Computed values

[PBEsol on HSE06 geometries] BN (space group F-43m), C on N's site next to Si on B's site, charge +1, spin 1/2, about C3v symmetry (remark: probably depends on the cell's size): total spin population on the B atoms = 0.07 electrons, total spin population on the C atoms = 0.15 electrons, total spin population on the N atoms = 0.74 electrons, total spin population on the Si atoms = 0.04 electrons